Simulation summary

WC gives a neutral Ru monovacancy in CoRuAl$_2$ (Fm$\bar{3}$m, no. 225) (supercell size: 32 atoms) (remark: doubtful) a D(E) averaged from about 0.4 eV below to about 0.4 eV above E$_F$ of 0.548 states/eV per atom.
DFT-PBEsol gives LiAl (R$\bar{3}$m, no. 166) (biaxially strained by +2% in the (111) plane) a D(E) averaged from about 0.4 eV below to about 0.4 eV above E$_F$ of 0.170 states/eV per atom.
PBE+D3(BJ) predicts that SnHfS$_2$Te$_2$ (P3m1, no. 156) has a D(E) averaged from about 0.4 eV below to about 0.4 eV above E$_F$ of 0.310 states/eV per atom.
optB88-vdW predicts that Ta substituting for Nb in WC-type NbN (P-6m2) (5.56% Ta) has a D(E) averaged from about 0.4 eV below to about 0.4 eV above E$_F$ of 0.123 states/eV per atom.
DFT-PBE gives NbWS$_4$ (P$\bar{6}$m2, no. 187) a D(E) averaged from about 0.4 eV below to about 0.4 eV above E$_F$ of 0.362 states/eV per atom.
r²SCAN+rVV10 gives an I-for-Se substitution in Pd$_2$Te$_2$SeS (Pm, no. 6) (1 out of 4) a D(E) averaged from about 0.4 eV below to about 0.4 eV above E$_F$ of 0.428 states/eV per atom.
DFT-PBEsol gives a P-for-Ge substitution in Si$_3$CGe$_2$ (Imm2, no. 44) (dopant: P, 25%) a D(E) averaged from about 0.4 eV below to about 0.4 eV above E$_F$ of 0.152 states/eV per atom.
WC gives antifluorite Mg2Sn (Fm-3m) a D(E) averaged from about 0.4 eV below to about 0.4 eV above E$_F$ of 0.124 states/eV per atom.
DFT-PBE predicts that an As-for-Si substitution in fluorite-type CoSi$_2$ (Fm$\bar{3}$m, no. 225) (1 out of 16) has a D(E) averaged from about 0.4 eV below to about 0.4 eV above E$_F$ of 0.344 states/eV per atom.
DFT-PBEsol gives a neutral interstitial C atom in ZrTi$_3$Mo$_4$Si$_8$ (C2, no. 5) (supercell size: 32 atoms) a D(E) averaged from about 0.4 eV below to about 0.4 eV above E$_F$ of 0.597 states/eV per atom.
DFT (r2SCAN) gives a neutral Hf vacancy in Hf2CO (R-3m) (28-atom cell) a D(E) averaged from about 0.4 eV below to about 0.4 eV above E$_F$ of 0.235 states/eV per atom.
SCAN predicts that a Zr-for-Hf substitution (next to 6 C) in Hf$_4$C$_3$N (R$\bar{3}$m, no. 166) (dopant: Zr, 25%) has a D(E) averaged from about 0.4 eV below to about 0.4 eV above E$_F$ of 0.138 states/eV per atom.
DFT-PBEsol gives P substituting for N (site 2 of 3) in HfTi3N4 (Pmmm) (25% P) a D(E) averaged from about 0.4 eV below to about 0.4 eV above E$_F$ of 0.465 states/eV per atom.
vdW-DF2 predicts that neutral antisite Te on the Ti sublattice in WTiS$_2$Te$_2$ (P$\bar{6}$m2, no. 187) (supercell size: 24 atoms) has a D(E) averaged from about 0.4 eV below to about 0.4 eV above E$_F$ of 0.372 states/eV per atom.
DFT (LDA) gives MgY$_2$NiAg (Cmmm, no. 65) a D(E) averaged from about 0.4 eV below to about 0.4 eV above E$_F$ of 0.711 states/eV per atom.
SCAN predicts that a Sb-for-Si substitution (site 4 of 8) in ZrTi$_2$TaSi$_8$ (Pmm2, no. 25) (dopant: Sb, 12.5%) has a D(E) averaged from about 0.4 eV below to about 0.4 eV above E$_F$ of 0.438 states/eV per atom.
WC gives ordered Zr$_{0.5}$Ti$_{0.5}$N (R$\bar{3}$m, no. 166) a D(E) averaged from about 0.4 eV below to about 0.4 eV above E$_F$ of 0.388 states/eV per atom.
AM05 gives Ta at a substitutional site in fcc Ti (1 out of 27) a D(E) averaged from about 0.4 eV below to about 0.4 eV above E$_F$ of 1.692 states/eV per atom.
rev-vdW-DF2 predicts that TeSe (P4/mmm, no. 123) has a D(E) averaged from about 0.4 eV below to about 0.4 eV above E$_F$ of 0.618 states/eV per atom.
DFT-PBEsol gives Ag substituting for Pd (8-fold site) in CaPd5 (P6/mmm) (1 in 30) a D(E) averaged from about 0.4 eV below to about 0.4 eV above E$_F$ of 0.800 states/eV per atom.
DFT-PBEsol predicts that a P-for-Ge substitution (site 3 of 3) in SnSi$_4$C$_2$Ge$_3$ (Cm, no. 8) (1 out of 9) has a D(E) averaged from about 0.4 eV below to about 0.4 eV above E$_F$ of 0.107 states/eV per atom.
DFT-PBE predicts that Hf$_3$Se$_5$Te (P3m1, no. 156) has a D(E) averaged from about 0.4 eV below to about 0.4 eV above E$_F$ of 0.137 states/eV per atom.
PW91 gives TiWAlC (P-3m1) a D(E) averaged from about 0.4 eV below to about 0.4 eV above E$_F$ of 0.366 states/eV per atom.
DFT-PBEsol gives VNbO4 (Cmmm) a D(E) averaged from about 0.4 eV below to about 0.4 eV above E$_F$ of 0.530 states/eV per atom, a spin polarisation of the electronic states near the Fermi level of 78.49 % and a max. atomic spin moment m$_s$ of 1.488 Bohr magnetons.